Calculated properties

* low-cristobalite SiO2(101) with surface Si–CH3 species at an areal density of 4.9 nm⁻², C atom (in C4F6; bonded to F and 2 C, and to Si of the surface) of reacted hexafluorobutadiene (turned into C5H3F6 (with CH3 from the slab, on Si)), coverage 0.61 per nm²: PBEsol ΔSCF on r²SCAN+rVV10 geometries (remark: its lab check passed, but had no case like this; other products may be lower) core-level C 1s binding energy (from the vacuum level of the adsorbate-free surface, calibrated to one measured line) 292.33 eV